Calculations on ordered MoS1.25Te0.75 (P3m1) with PBE+D3(BJ) yield a theoretical electronic gap between occupied and empty levels of 0.000 eV.
With optB88-vdW, we obtain for neutral Ge on the Sn site (Ge_Sn) in ordered Sn0.125Ge0.25Si0.625 (R3m) (32 atoms/cell) a theoretical electronic gap between occupied and empty levels of 0.108 eV.
With PBEsol+D3, we obtain for In substituting for Cd in CdHgSeTe (R3m) (1 in 7) a theoretical electronic gap between occupied and empty levels of 0.000 eV.
Calculations on Hg on the Ga site (Hg_Ga) in Ag1 Ga1 Te2 (I-42d) (Hg doping level: 25%) with rev-vdW-DF2 yield a theoretical electronic gap between occupied and empty levels of 0.000 eV.
Calculations on a neutral Ga vacancy (V_Ga) in Al1 Ga1 In1 N3 (Pmm2) (24 atoms/cell) with HSE06@PBE yield a theoretical electronic gap between occupied and empty levels of 0.576 eV, a net spin magnetization integrated over the cell of 3 Bohr magnetons and a maximum local spin moment of 0.284 Bohr magnetons.
With GGA-PBEsol, we obtain for Mg3La3TlGa2 (P3) a theoretical electronic gap between occupied and empty levels of 0.000 eV.
With GGA-PBE, we obtain for Al on the Zn site (Al_Zn) in Ge1 N2 Zn1 (R3m) (1 of 7 replaced) a theoretical electronic gap between occupied and empty levels of 0.000 eV.
With DFT-LDA, we obtain for Ag4 Na4 S1 Se1 Te2 (I4mm) a theoretical electronic gap between occupied and empty levels of 0.000 eV.
Calculations on V substituting for W in WMoO6 (P4cc) (1 in 4) with LAK yield a theoretical electronic gap between occupied and empty levels of 0.000 eV.
With HSEsol, we obtain for vanadium on the Sn site (site 1 of 2) in Ge1 N4 Si1 Sn1 (Pm) (1 of 4 replaced) a theoretical electronic gap between occupied and empty levels of 2.087 eV, a net spin magnetization integrated over the cell of 1 Bohr magnetons and a maximum local spin moment of 0.727 Bohr magnetons.
Calculations on Hg on the Al site (Hg_Al) in Al1 As3 Ga1 In2 Sb1 (Pm) (1 of 4 replaced) with RPBE yield a theoretical electronic gap between occupied and empty levels of 0.000 eV.
With r2SCAN+D3(BJ), we obtain for Ga on the C site (Ga_C) in C2 Cs2 Pd1 (P-3m1) (1 of 12 replaced) (remark: doubtful) a theoretical electronic gap between occupied and empty levels of 0.149 eV.